Simulation summary

[r2SCAN] Li15Al16O32 (space group R-3m): energy above competing phases = 30 meV/atom, states at Fermi level = 0.20 per eV per atom
[r2SCAN+rVV10] TiSi6(BH4)4F24 (space group C2): energy above competing phases = 29 meV/atom
[r2SCAN] TlY2BiO7 (space group C2, No. 5) (remark: with spin-orbit coupling): energy above competing phases = 41 meV/atom
[r2SCAN+D4] Bi2HgO4 (space group C2/m, No. 12): energy above competing phases = 24 meV/atom